First-principles data

Calculations on TmPtP in P-6m2 with HSE06 hybrid DFT yield a density of states within about 0.4 eV of the Fermi level of 1.038 states/eV per atom, a spin polarisation near the Fermi level of -68.35 % and a largest spin moment on one atom of 1.392 μB. Calculations on Mo4IrPt2Ni in Amm2 with optPBE-vdW yield a volume of 15 Å³/atom. With r2SCAN meta-GGA, we obtain for the (100) facet of YCuSb2 in P4/nmm (4.3 Å film) a surface energy of 0.7 J/m2. With DD-RSH-CAM, we obtain for TaTe2H in R3m a calculated widest gap near the Fermi level of 1.866 eV and a calculated gap between filled and empty levels of 1.866 eV. With HISS, we obtain for the (010) facet of Ga2AlNAs2 in Cm (3.7 Å film) an electron affinity of 3.2 eV. With DFT-LDA, we obtain for substitutional vanadium on the Ta site in TaWMoP3 in R3 (1 in 4) a density of states within about 0.4 eV of the Fermi level of 0.462 states/eV per atom. With mBEEF, we obtain for Ga substituting for Al in ScZrNi4Al2 in P-6m2 (25% Ga) a density of states within about 0.4 eV of the Fermi level of 0.613 states/eV per atom. With r²SCAN-L, we obtain for TiCu8 in I4/mmm (remark: doubtful: it includes the strain energy of another functional's geometry) a formation energy of 0.0 eV/atom. With DFT-LDA, we obtain for the (11-20) facet of Ca2H3Br in P-3m1 (11.6 Å film) (remark: doubtful: it includes the strain energy of another functional's geometry) a surface energy of 0.7 J/m2. With HSE06 hybrid DFT, we obtain for In2Se5 in I4/m an electron effective mass of 0.21 m_e. Calculations on a (010) film of Fe2CoPt3 (about 11 Å thick ({110} on the underlying tetragonal axes), with Cu for the outermost Fe) with DFT (PBEsol) yield a mean distance to the nearest neighbour of 2.578 Å, a height between the outermost atoms of 9.407 Å and a distance from a replaced site to the nearest atom of the rest of the film of 2.635 Å. With MACE-MPA-0 (machine-learned potential), we obtain for a neutral Ti-site vacancy in K2TiRuO6 in Fm-3m (40-atom cell, from the pure elements) a formation energy of 10.6 eV. With optPBE-vdW, we obtain for Zr12In2BiSb in Fm-3 a density of states within about 0.4 eV of the Fermi level of 1.235 states/eV per atom. Calculations on the (010) facet of MgSn2Sb2 in Cmc21 (8.6 Å film) with DFT (PBEsol) yield a surface energy of 0.4 J/m2. With r2SCAN meta-GGA, we obtain for the (001) facet of MnB in Cmcm (8.8 Å film) a magnetic moment of 1.1 μB/atom. Calculations on CoAlGe in P4/nmm with DFT-LDA yield a magnetic moment of 0.2 μB/atom. With HSE06 hybrid DFT, we obtain for a neutral Hf-site vacancy in HfTiMo2N2 in Pm (24-atom cell) a density of states within about 0.4 eV of the Fermi level of 0.274 states/eV per atom. Calculations on a sheet of CaHI in P4/nmm (3 layers) with rev-vdW-DF2 yield an ionization potential of 6.4 eV. With HSE06+D3(BJ), we obtain for a neutral Sn-site vacancy in Cd2SnBr6 in C2/m (36-atom cell, from the pure elements) (remark: doubtful: it includes the strain energy of another functional's geometry) a formation energy of 1.9 eV. Calculations on ZrCuGe2 in P4/nmm with r2SCAN meta-GGA yield a density of states within about 0.4 eV of the Fermi level of 0.363 states/eV per atom. Calculations on In7GaP6Sb2 in Cm with r2SCAN meta-GGA yield a lattice constant a of 8.520 Å, a lattice constant b of 8.501 Å and a lattice constant c of 11.97 Å. With PBEsol+D3, we obtain for Ca5S4Se in C2/m a calculated band gap of 2.2 eV. With B3LYP, we obtain for substitutional P on the O site in GdVO4 in I41/amd (1 in 24) a calculated gap between filled and empty levels of 1.808 eV, a net spin moment of the cell of 43 μB and a largest spin moment on one atom of 6.946 μB. With HSE06 hybrid DFT, we obtain for a neutral Pd vacancy (4-fold site) in Ba2Pd3AgSb4 in P-4m2 (30-atom cell) a density of states within about 0.4 eV of the Fermi level of 0.381 states/eV per atom. With r2SCAN meta-GGA, we obtain for the (001) facet of MgScNi in Cmcm (3.8 Å film) a mean distance to the nearest neighbour of 2.505 Å, a distance between the film's outermost nuclei of 1.845 Å and a shortest distance between two atoms of 2.467 Å. With HSE06 hybrid DFT, we obtain for Cd2SSe in I-42d a bulk modulus of 55 GPa. With HSE06+D3(BJ), we obtain for Ni2CuTe6 in C2/m a formation energy of -0.2 eV/atom. Calculations on a neutral Si-site vacancy (next to 1 C) in Si6CGe5 in C222 (24-atom cell, from the pure elements) with mBEEF (remark: doubtful: it includes the strain energy of another functional's geometry) yield a formation energy of 2.4 eV. Calculations on a sheet of Co2TeO3Cl2 in P21/m (2 layers) with r2SCAN meta-GGA yield an electron affinity of 5.9 eV. With LAK, we obtain for As substituting for S in MgZn3S4 in P-43m (1 in 16) (remark: doubtful: it includes the strain energy of another functional's geometry) a substitution energy of 3.1 eV. Calculations on substitutional Y on the Th site in ThOI2 in R3m (1 in 7) with HSE06+D3(BJ) (remark: doubtful: the k-mesh, or the interpolation on it, may be too coarse) yield a calculated widest gap near the Fermi level of 2.306 eV. Calculations on a neutral Ge-site vacancy (site 2 of 2) in Mo12PtGe3 in Pmmm (32-atom cell) with r²SCAN+rVV10+SOC yield a density of states within about 0.4 eV of the Fermi level of 0.553 states/eV per atom.